DFT results

Task: estimate the r²SCAN on r²SCAN+rVV10 geometries result for a surface Hf atom (bonded to 4 O and 2 F, and to O of the adsorbate; 1.0 Å below the adsorbate-free surface's top heavy atom) beside intact adsorbed H2O on fluorinated monoclinic HfO2(001) with 7.6 × 10¹⁴ bridging F atoms/cm² (coverage 0.95 per nm²) (remark: one of several forms of this termination; the surface is metastable, as it has a lower form).
Answer: atoms-in-molecules (AIM) charge on Hf in the ground state 2.68 e and final-state Bader charge of Hf, including the core-hole charge 2.85 e